First-principles data

Formula, Symmetry, Method, Formation energy [eV/atom]
KAgO, No. 67, vdW-DF3-opt2, -0.85
PrBi2O4I, P4/mmm, r2SCAN+rVV10, -2.08